DFT results

When O_i near the a-ZrO2/a-Al2O3 interface (1.5 Å into the amorphous Al2O3 from interface 1, bonded to 1 Al + 3 Zr at charge +2, bonded to 3 Al + 1 Zr at charge -2, Fermi level at the VBM of amorphous ZrO2, against O2 molecules) is calculated with r²SCAN (remark: one site in one model; the defect moves or rebonds away from this site; its depth differs with its charge; not checked against measurements), the E^f (q = +2) is -0.23 eV and the E^f (q = +1) is 0.47 eV. When interstitial H near the interface of Si3N4 on the polar faces of GaN (1.0 Å into the amorphous Si3N4 from interface 1, the Ga face, (0001), of GaN against Si3N4, bonded to 1 N at charge +1, bonded to 1 Si at charge -1, Fermi level at the VBM of GaN, against H2 molecules) is calculated with HISS (remark: one site in one model; not checked against measurements), the E^f (q = +1) is -3.10 eV. We ran r²SCAN on the arsenic vacancy (V_As) close to the interface of indium-terminated InAs(001) with HfO2 (1.9 Å into the InAs from interface 1, the upper cation-terminated (001) face of InAs against HfO2, at a site bonded to 4 In, Fermi level at the VBM of InAs, against grey As) (remark: one site in one model; includes a wider rearrangement of the stack; not converged with the cell's size; not checked against measurements) and found that its E^f (q = -1) is 3.15 eV and its E^f (q = -3) is 4.81 eV. When near-interface O interstitial in the o-Hf0.5Zr0.5O2(100)/a-SiO2 stack (1.2 Å into the amorphous SiO2 from interface 1, bonded to 1 O + 1 Si at charge +2, bonded to 1 Hf + 1 Si at charge -2, Fermi level at the VBM of orthorhombic Hf0.5Zr0.5O2, against O2 molecules) is calculated with r²SCAN (remark: one site in one model; includes a wider rearrangement of the stack; the defect moves or rebonds away from this site; not checked against measurements), the E^f (q = +2) is 0.03 eV.